DFT results

| Compound | Space group | Theory | Remark | Energy of mixing from Sr2ZrSnO6 and Ba2ZrSnO6 in the I4/m structure [meV/atom] |
|---|---|---|---|---|
| BaSrZrSnO6 | I-4 | MACE-MPA-0 (machine-learned potential) | doubtful: the cell and its end members may not have kept one structure | 9.379 |